Calculations on Ag2In (space group P63/mmc) with r2SCAN yield a cell volume per atom of 19 Å³/atom.
With PBE+D3, we obtain for InGaAlSb3 (space group Cm) a formation energy per atom of -0.2 eV atom⁻¹.
Calculations on Mn3Fe3Ge2 (space group P-6m2) (-4.5% uniaxial strain along [0001]) with PBEsol yield a D(E) averaged from about 0.2 eV below to about 0.2 eV above EF of 0.811 states/eV per atom, a spin polarization near EF of 11.92 %, a maximum atom-resolved spin moment of 1.693 μ_B, a strain-induced change in total energy of 26.20 meV/atom and a σ_uniaxial (tensile > 0) of -16.35 GPa.
Calculations on ordered Mg₀.₇₅Zn₀.₂₅O (space group P4/mmm, #123) with PET-OMAD-S (machine-learned potential) yield an elastic stiffness constant C44 of 134.7 GPa, a Poisson's ratio from the Hill-averaged bulk and shear moduli of 0.230, a longitudinal sound velocity vl (polycrystalline) of 8.528 km/s, a transverse wave speed cT in a polycrystalline solid of 5.051 km/s and a ΘD (elastic) of 787.2 K.
With r2SCAN, we obtain for Ag₂BaAs₂ (space group I4/mmm, #139) (20 GPa) a D(E) averaged from about 0.2 eV below to about 0.2 eV above EF of 0.345 states/eV per atom.
With PET-MAD-S 1.6+D3(BJ) (machine-learned potential), we obtain for ordered In₀.₁₂₅Ga₀.₈₇₅Sb (space group P3m1, #156) a bulk modulus K of 50 GPa.
With PBE+D3(BJ), we obtain for ordered H₂Mg₀.₅Zn₀.₅O₂ (space group C2/m, #12) a formation energy per atom of -1.5 eV atom⁻¹.
Calculations on α-BeCl2 (space group Ibam) (+2.4% biaxial strain in the (001) plane) with r2SCAN+D3(BJ) yield a direction-averaged hole mass mh (harmonic mean) of 3.181 m_0, a strain-induced change in total energy of 1.455 meV/atom and a half-trace of the in-plane stress tensor (compression negative) of 0.402 GPa.
Calculations on Ni₃CoSi₈ (space group Cmmm, #65) with PBE yield a unit-cell edge length a of 7.647 Å, a unit cell dimension b of 10.79 Å, a c-axis length of 3.830 Å, a ρ of 4.830 g/cm³ and a mean NN distance of 2.323 Å.
Calculations on ordered Cd₀.₅Zn₀.₅Se (space group P-4m2, #115) with PET-OMAD-S+D3(BJ) (machine-learned potential) yield a cell volume per atom of 24 Å³/atom.
Calculations on HfZrCl8 (space group P2) (-1% biaxial strain in the (100) plane) with LDA yield a cell volume per atom of 24 Å³/atom.
With PBE+D3, we obtain for ordered K₀.₂₅Na₀.₇₅In₀.₅Al₀.₅ (space group P-4m2, #115) a theoretical electronic band gap of 0.0 eV.
With PBEsol, we obtain for SnIn₂SiO₇ (space group Cm, #8) a formation energy per atom of -2.0 eV atom⁻¹.
Calculations on rutile stannic oxide (space group P4₂/mnm, #136) (+3% (001) biaxial strain) with RPBE yield a lowest q = 0 optical phonon frequency ν_opt (minus sign if imaginary) of 130.7 cm^-1.
Calculations on MoW₂NbS₈ (space group Imm2, #44) with PBE+D3(BJ) yield a formation energy per atom of -1.0 eV atom⁻¹.
With PET-OMat-S (machine-learned potential), we obtain for In₈CuAg₃ (space group C222, #21) (ε_[100] = -0.8%, uniaxial) a cell volume per atom of 23 Å³/atom.